argyrodite (Ag8GeS6), H interstitial defect (H(i)) by the study of a defect (r2SCAN, against HSE06's band edges) -> mid-gap defect formation energy in the most favourable chemical-potential limit 0.84 eV
K2MgTiO4 (Pca21, orthorhombic) by DD-r2SCANH -> computed VBM–CBM gap 7.77 eV
Li3Cd2Zn2NbS8 (P-4) by r2SCAN meta-GGA -> elastic shear modulus 17 GPa, elastic modulus (E) 44 GPa
GaAlSe2S (P-3m1, trigonal) by r2SCAN+rVV10 -> net magnetic moment μ 0.00 μB per atom